When a sheet of CoSeS [P3m1] (1 layer) is calculated with r2SCAN+rVV10, the mean nearest-neighbour distance is 2.263 Å, the separation of the outermost nuclei along the surface normal is 2.688 Å and the length of lattice vector a is 3.221 Å. When L10 NiFe [P4/mmm] is calculated with PBEsol+SOC, the average DOS within approximately ±0.4 eV of the Fermi level is 0.816 states/eV per atom, the largest single-site spin moment (m$_{max}$) is 2.610 μB and the maximum absolute site-resolved orbital moment m$_{orb}$ is 0.055 μB. When Fe0.5Ni0.5 (alloy, Fm-3m) is measured, the ordered moment is 2.6 μB (for Fe, neutron diffraction and magnetometry). We ran optB88-vdW on Ru4Ir4Ni [I4/mmm] (remark: doubtful: it includes the strain energy of another functional's geometry) and found that its enthalpy of formation is 0.0 eV per atom. We ran PET-OMat-S (machine-learned potential) on the neutral Ca$_\text{i}$ defect in tetragonal CaTi$_2$Ir$_3$ [P4/mmm] (54 atoms per supercell, pure elements as reference) and found that its defect formation energy is 5.6 eV. We ran r²SCAN on hexagonal ZrTa$_2$AlC$_2$ [P6$_3$/mmc] and found that its length of lattice vector a is 3.163 Å and its lattice parameter c is 19.28 Å. When the (100) surface of tetragonal BaGa$_2$Ge$_2$ [I4/mmm] (8.9 Å thick film) is calculated with r²SCAN, the work function Φ is 3.8 eV. When trigonal Ni$_9$Hf$_4$Ti$_5$ [P31m] is calculated with r²SCAN, the density is 9.457 g/cm^3, the mean nearest-neighbour distance is 2.499 Å, the length of lattice vector a is 7.307 Å, the lattice parameter c is 5.627 Å, the mean Ti–neighbor distance (7 nearest neighbors) is 2.580 Å and the mean Hf–neighbor distance (7 nearest neighbors) is 2.699 Å. We ran r²SCAN on La2Pt4Al3Si [C222] and found that its length of lattice vector a is 5.964 Å, its b is 6.290 Å and its lattice parameter c is 10.22 Å. We ran r²SCAN on rhombohedral CsClF$_6$ [R$\bar{3}$m] and found that its enthalpy of formation is -1.3 eV per atom. We ran HSE on the (101) surface of tetragonal Sc$_2$Cu$_2$In [P4/mbm] (12.3 Å thick film) and found that its average DOS within approximately ±0.2 eV of the Fermi level is 0.562 states/eV per atom. We ran r²SCAN on the (100) surface of tetragonal KLiS [P4/nmm] (8.5 Å thick film) and found that its computed min. direct gap is 2.979 eV. When the neutral V$_\text{Al}$ defect (site 1 of 3) in tetragonal Sr$_2$Zn$_3$InAl$_4$ [P$\bar{4}$m2] (30 atoms per supercell) is calculated with HISS, the average DOS within approximately ±0.4 eV of the Fermi level is 0.307 states/eV per atom.